[MACE-MPA-0 (machine-learned potential)] In2AlSb3 [P3m1]: volume = 34.0 Å³ per atom